## clean (110) surface of RuAl, Pt atom (bonded to 4 C, and to 2 Ru and Al of the surface) of intact adsorbed Pt(MeCp)Me3, at a coverage of 1.00/nm²
RPBE ΔSCF on r²SCAN+rVV10 geometries results
remark: not checked against measurements; partly dissociated, with a bond stretched by over 18%; at best metastable, as a reacted form is lower; less sure for a transition metal in a compound
core-level Pt 4f7/2 binding-energy shift (relative to Pt bonded to 8 C in gaseous Pt(MeCp)Me3, after adding the adsorbate-free surface's work function): -1.89 eV